Computed values

Si–Si bond breaking by HF attack on SiH(OH)2-SiH3 in water (cluster model for Si), associative attack at 1 molar etchant, with 3 more water molecules included explicitly | ωB97M-V/C-PCM//B3LYP-D4 (remark: this method missed its lab check) | G(reactant complex) − G(separated reactants) at 25 °C 21.6 kJ mol⁻¹ | G(TS1) − G(separated reactants) for Si–F bond formation with H transfer at 25 °C 57.9 kJ mol⁻¹ | free energy ΔG of the reaction intermediate referenced to infinitely separated reactants (adduct, 25 °C) 52.8 kJ mol⁻¹ | free energy of the second transition state (Si–Si bond breaking, 3 hydrogen transfers) with respect to the isolated reactants at 25 °C 75.6 kJ mol⁻¹ | ΔGPC relative to isolated reactants (T = 25 °C) -117.9 kJ mol⁻¹
Si(100)-(2×1) passivated with one H per dimer atom (two per dimer), etch step H2O2(g) → H2O (near the surface, with no covalent bond to it) + O (on the site's own Si and its neighbour Si), with the surface's Si-Si (the named bond) parted (the first reaction of H2O2 near the Si-Si dimer bond of (*Ge)(*Si)(*SiH)SiH; Ge in place of one of the site's Si neighbours), 1.18 nm² slab cell | HSE06-D3(BJ)//r2SCAN+rVV10 with a ωB97M-V cluster correction (remark: r2SCAN+rVV10 missed its lab check on barriers; another bond may react more easily) | energy barrier from the adsorbed state 1.36 eV | ETS relative to the separated reactants 1.14 eV | barrier height for the reverse reaction 6.65 eV | effective barrier, defined as the largest rise from any state to a later state 1.36 eV
α-Al2O3 (No. 167), carbon substitutional on oxygen, charge +1, spin 1/2, about C1 symmetry, nucleus: Al with 6 O at 1.83 to 1.97 Å, 2.92 Å from the atom with the most spin | HSE06 (remark: this charge is never the stable one; the isotropic part lacks core polarization) | ²⁷Al isotropic hyperfine coupling constant 15.7 MHz | b(²⁷Al) = (A∥ − A_iso)/2 1.55 MHz
gas-phase reaction Ru(C2H5)Cp(CO)2 + Si(OH)(CH3)(OSiH3)2 → Ru(OSi(CH3)(OSiH3)2)Cp(CO)2 + C2H6, second reactant: a molecular model of a silanol beside a methyl; surface modeled: a low-k organosilicate | r2SCAN-D4//ωB97X-D3(BJ) (remark: not checked against measurements) | ΔrH(298 K) -21.8 kJ mol⁻¹
NiSi (No. 62), tungsten substitutional on silicon, element-rich limits at μi = μi(pure element) or where a vacancy formation energy reaches zero, other compounds neglected | r2SCAN (remark: not checked against measurements) | solution energy of W under Ni-rich conditions, relative to bulk W 2.34 eV | solution energy of W under Si-rich conditions, relative to bulk W 3.28 eV
reaction Mo((CH3)3CN)2Cl2* + AlH3* → Mo((CH3)3CN)2Cl* + AlH3Cl* on Mo(110) | harmonic transition-state theory on optB88-vdW//rev-vdW-DF2 (remark: the same calculation in rev-vdW-DF2 missed its lab check on barriers; a bond is so stretched that an adsorbate may be little more than its pieces; a lower path, on which other bonds change too, may exist; a lower minimum than the products' lies just after the saddle; the barrier may be far too high, as the path may not begin at the reactant's lowest pose) | base-10 logarithm of the per-site reverse rate constant in s⁻¹ at 300 °C and unit coverages 8.1
ordered inverse spinel SnZn2O4 (No. 91), antimony substitutional on zinc, substitutional on Wyckoff letter c (multiplicity 4), oxygen coordination number 4, mean neighbour distance 1.99 Å | DD-RSH-CAM + a hydrogenic model with r2SCAN's band mass (remark: the host's gap may be too wide) | (0/1+) donor level above the valence band 4.75 eV | (0/1+) donor level below the conduction band 0.03 eV
m-HfO2, manganese substitutional on hafnium, charge -1, spin 2, about C1 symmetry, nucleus: O with 3 Hf at 2.06 to 2.11 Å, 2.72 Å from the atom with the most spin | r2SCAN on HSE06 geometries (remark: in a test radical the isotropic part was over 25% off the all-electron value) | isotropic hyperfine interaction with the oxygen-17 nucleus -2.56 MHz | A_dip(¹⁷O) (A∥ = A_iso + 2A_dip) -1.09 MHz